Simulation summary

| formula | space group | functional | result |
|---|---|---|---|
| Sr$_{2}$NbVO$_{6}$ | I4/m | r2SCAN+U | mean phonon frequency (Sr) 125 cm-1; mean phonon frequency (Nb) 263 cm-1; mean phonon frequency (V) 308 cm-1; mean phonon frequency (O) 407 cm-1 |
| Ag$_{4}$P$_{2}$S$_{7}$ | C2/c | DFT (r2SCAN) | mean phonon frequency (Ag) 64 cm-1; mean phonon frequency (P) 388 cm-1; mean phonon frequency (S) 246 cm-1 |
| LaPS | Pnma | DFT (r2SCAN) | mean phonon frequency (La) 117 cm-1; mean phonon frequency (P) 261 cm-1; mean phonon frequency (S) 224 cm-1 |
| PbTi$_{2}$O$_{6}$ | C2/m | DFT (r2SCAN) | mean phonon frequency (Pb) 116 cm-1; mean phonon frequency (Ti) 315 cm-1; mean phonon frequency (O) 419 cm-1 |